Calculated properties

Calculations on a sheet of WMoTe3Se with DFT-PBEsol yield an alloy formation energy referenced to the corresponding WMoSe4 and WMoTe4 sheets of 13.01 meV/atom.